Computed values

crystal; method; remark; vacancy-mediated migration barrier of substitutional Mo on Ru sites along [1-100], as an Mo–vacancy pair [eV]; vacancy-mediated migration barrier of substitutional Mo on Ru sites along [11-2-6], as an Mo–vacancy pair [eV]
grain-boundary diffusion of Mo along the (11-21)[1-100] symmetric tilt boundary of hcp Ru; GGA-PBEsol; the same calculation in r2SCAN missed its lab check; 1.53; 1.53